Crystal & Symmetry & Case & Method & Remark & Result \\
\hline
fergusonite lutetium tantalate & C2/c & uniaxial strain ∥ [001]: -1.5%, transverse dimensions constant & hybrid DFT (HSE06) & - & theoretical direct band gap 5.882 eV \\
Ba$_{4}$FIN$_{2}$ & R-3m & - & r2SCAN+SOC & - & electron effective mass 0.63 m_e \\
Ga3PSb2 & P3m1 & - & SCAN & - & theoretical electronic band gap 0.00 eV \\
Al$_{3}$AsIn$_{3}$Sb$_{5}$ & P3m1 & - & DFT (LDA) & doubtful: it includes the strain energy of another functional's geometry & heat of formation -0.11 eV/atom \\
Cl$_{2}$MnO$_{2}$Pb$_{2}$ & I4/mmm & - & PBEsol+DMFT & - & long-time d-shell moment in the paramagnet (maximum over sites) 4.776 μ_B; largest equal-time local magnetic moment of any d shell 4.799 μ_B \\
I$_{6}$Mg$_{2}$V & P-31m & - & PBEsol+DMFT & - & long-time d-shell moment in the paramagnet (maximum over sites) 3.014 μ_B; largest equal-time local magnetic moment of any d shell 3.102 μ_B \\
AuClCs$_{4}$I$_{2}$ & P2/m & - & DFT (r2SCAN) & - & a-axis lattice constant 9.134 Å; b lattice parameter 5.264 Å; lattice parameter c 9.140 Å; calculated density 4.076 g cm⁻³; mean nearest-neighbour (NN) spacing 3.657 Å; β (conventional cell) 109.4 degrees \\
Al$_{3}$As$_{2}$Ga$_{3}$Sb$_{4}$ & P3m1 & - & DFT (r2SCAN) & - & calculated density 4.766 g cm⁻³; mean nearest-neighbour (NN) spacing 2.558 Å; a-axis lattice constant 4.236 Å; lattice parameter c 20.78 Å; ⟨d⟩ from the Sb site to its 4 NNs 2.631 Å \\